Computed values

crystal, space group, case, method, remark, result
VN2S6, R3, "+2.25% biaxial strain in the (0001) plane, other dimensions held", HSE06+D3(BJ), -, average DOS within approximately ±0.2 eV of the Fermi level 0.289 states/eV per atom; strain energy E_s 8.624 meV atom⁻¹; avg. in-plane stress (+ = tension) 3.716 GPa
Mg2AuRh, P4/mmm, -, r2SCAN meta-GGA, doubtful, ⟨v_F⟩ 6.239 10⁵ m/s
In2GaAsSb2, P3m1, -1.5% biaxial strain in the (0001) plane, SevenNet-0+D3(BJ) (machine-learned potential), -, lowest optical phonon frequency at Γ (imaginary shown as negative) 19.53 cm⁻¹
Ce3AlN, Pm-3m, -, AM05, -, calculated VBM–CBM gap 0.00 eV
Pb3HgS2Te2, P3m1, -, HSE06 hybrid DFT, -, electron effective mass m* 0.18 m_0
Zn2SSe, P3m1, +2.25% uniaxial strain along [0001], AM05, -, calculated VBM–CBM gap 1.50 eV
Sr3BPO3, P6_3/mmc, on the lattice of Ba3BPO3, r2SCAN meta-GGA, -, calculated VBM–CBM gap 2.05 eV
AgIn4AlTe8, P-42m, -, r2SCAN meta-GGA, -, lowest optical phonon frequency at Γ (imaginary shown as negative) 30.98 cm⁻¹; directionally averaged lattice thermal conductivity κ_L at 300 K 1.994 W m⁻¹ K⁻¹; lattice thermal conductivity κ_⊥ (normal to c) at 300 K 2.338 W m⁻¹ K⁻¹; phonon thermal conductivity along the c-axis at 300 K 1.305 W m⁻¹ K⁻¹; orientation-averaged phonon thermal conductivity at 300 K for isotopically pure material 2.008 W m⁻¹ K⁻¹